First-principles data

LN-type zinc tin trioxide by r2SCAN → Δa/a (%) per 1% ΔV/V 0.28, axial strain ε$_{c}$ (%) at a volume strain of 1% 0.44
Be$_{3}$Cd$_{4}$O$_{12}$Si$_{3}$Te in P$\bar{4}$3n, #218, at 600 K by r2SCAN → third-order anharmonic force in classically sampled thermal configurations as a percent of the harmonic force 21, four-phonon scattering as a percentage of all scattering of heat-carrying phonons 16, coherence contribution to lattice thermal conductivity in percent 25